{"formula": "thermal ALD of W on W(110) from WCl6, then H2O", "case": "doses: 10 Pa for 2 s then 100 Pa for 10 s, with 5 s purges", "xc": "a mean-field microkinetic model on r2SCAN+rVV10//rev-vdW-DF2 (worse than guessing on published processes)", "remark": "this model missed its lab check; saturation is unsure, as dense layers rebuild the surface; no growth of W, with solid WCl4 favoured; that may be false, as this functional puts deposition too far uphill", "net GPC (W, 100 °C) [atoms/nm²]": 0.00}